According to r2SCAN+rVV10, the etch step *YF + HF(g) → *YF-F + H (on 1 O), where F is shared with Y and Y (HF splitting its H-F bond) on Y2O3(111) (bixbyite, fluorinated, 3.1 bridging F/nm²) (at a site with one Y that starts bonded to O at 2.21, O at 2.27, O at 2.30, O at 2.32, O at 2.34 and F at 2.40 Å, 1.94 nm² cell) has a bond length d_Y–F in the product for the bond formed in the reaction of 2.47 Å.